DFT results

With r2SCAN, we obtain for an O atom (bonded to 4 In; 3.98 Å from the defect) at an O vacancy holding one H (charge +1; as H on metal; the missing O was bonded to 3 In and 1 Ga; nearest metals In at 2.2 Å, In at 2.2 Å, In at 2.2 Å, Ga at 2.3 Å and Ga at 4.0 Å) in In-Ga-O in the amorphous phase (In:Ga at. ratio 2:1) (remark: such values missed their lab check; a learned potential made the glass) a ¹⁷O quadrupole coupling C_Q (eQV_zz/h) of 1.57 MHz and an asymmetry η_Q of the quadrupole coupling tensor of 0.84.